Computed values

According to LDA, Ge2Sb2Se5 (space group Cm) has a formation energy of -0.2 eV per atom.